First-principles data

We ran DFT-LDA on La2O3 (P-3m1, no. 164) ((10-10)-plane biaxial strain: +2.4%, cell clamped out of plane) and found that its energy relative to the unstrained cell is 14.05 meV/atom and its mean in-plane stress, positive in tension is 6.013 GPa.
When rock-salt HfN (Fm-3m) (+2.4% biaxial strain in the (111) plane) is calculated with SCAN, the density of states within about 0.2 eV of the Fermi level is 0.293 states/eV per atom and the mean Fermi velocity is 11.05 10⁵ m/s.
We ran DFT (PBEsol) on NbTiN2 (P4/mmm) and found that its volume is 10 Å³/atom.
We ran DFT-LDA on HfSnS4 (P-3m1, no. 164) and found that its volume is 21 Å³/atom.
We ran DFT (PBE) on SrAl2ZrO6 (P4/mmm, no. 123) and found that its energy of formation is -2.9 eV/atom.
We ran PBE+SOC on zinc-blende InP (F-43m) and found that its theoretical smallest direct gap is 0.417 eV. As measured, it has a band gap of 1.35 eV (cubic (-43m)).
We ran PET-MAD-S 1.6 (machine-learned potential) on PtHgIn (P3m1) (P3m1 order with 67% unlike pairs) and found that its energy of formation is -0.3 eV/atom.
When cubic pyrochlore Pb2Nb2O7 (-0.8% equibiaxial strain in (001)) is calculated with PET-OMAD-S (machine-learned potential), the volume is 14 Å³/atom.
When In2S3 (R-3m, no. 166) (keeping the Sb2S3 lattice) is calculated with PBE+D3(BJ), the mean distance to the nearest neighbour is 2.607 Å and the mean distance from the In site to its 6 nearest neighbours is 2.702 Å.
We ran DFT (PBEsol) on WReO6 (P4/mmm, no. 123) (12 GPa) and found that its density of states within about 0.2 eV of the Fermi level is 0.160 states/eV per atom.
When Ba2ZrSnO6 (Fm-3m, no. 225) is calculated with DFT (PBEsol), the mean electron mass is 0.46 m_e.
When AlB4N5 (R3m, no. 160) is calculated with GFN1-xTB (tight binding), the lowest optical phonon at the zone centre (negative if imaginary) is 162.8 cm⁻¹.
When L11 NiCu (ε_[1-100] = -2.4%, uniaxial) is calculated with DFT-LDA (remark: doubtful), the density of states within about 0.2 eV of the Fermi level is 0.784 states/eV per atom and the uniaxial stress, positive in tension is -6.149 GPa.
We ran SevenNet-l3i5 (machine-learned potential) on Zr3Co3Ge2Si (P-6, no. 174) and found that its lowest optical phonon at the zone centre (negative if imaginary) is 92.47 cm⁻¹.
When CdHgZn3S5 (R3m, no. 160) (-2.25% equibiaxial strain in (11-20)) is calculated with DFT (PBEsol), the theoretical band gap is 0.7 eV.
When NiPt (P-6m2, no. 187) is calculated with DFT (PBE), the volume is 14 Å³/atom.
When La2ScAl3O9 (Cmmm, no. 65) (8 GPa) is calculated with DFT (PBE), the lattice constant a is 5.270 Å, the lattice constant b is 15.74 Å, the lattice constant c is 3.721 Å, the density is 5.894 g/cm³, the mean distance to the nearest neighbour is 1.996 Å and the shortest distance from Sc to its first shell of neighbours is 2.506 Å.
When ZnSiN2 (R3m, no. 160) ((0001)-plane biaxial strain: -3%, cell clamped out of plane) is calculated with DFT (PBE), the mean distance to the nearest neighbour is 1.764 Å, the shortest distance from Zn to its first shell of neighbours is 1.927 Å and the longest distance from Zn to its first shell of neighbours is 2.081 Å.
We ran DFT (PBE) on PbGe2SiO8 (P2, no. 3) and found that its energy of formation is -1.6 eV/atom.
When a sheet of InS is calculated with HSE06@PBE, the theoretical smallest direct gap is 2.876 eV.
When BaCaVO4 (I4mm) is calculated with DFT (PBEsol), the net moment is 0.1 μB/atom.
When Sn3GeSi2N8 (Pm, no. 6) (2 GPa) is calculated with DFT-LDA, the volume is 13 Å³/atom.
When tetragonal PbTiO3 (P4mm) (+3.6% biaxial strain in the (100) plane, other dimensions held) is calculated with HSE06 hybrid DFT, the theoretical band gap is 3.0 eV.
When Cu2AsCl (P3m1, no. 156) ((0001)-plane biaxial strain: +2%, cell clamped out of plane) is calculated with MACE-MPA-0 (machine-learned potential), the energy relative to the unstrained cell is 4.272 meV/atom and the mean in-plane stress, positive in tension is 1.839 GPa.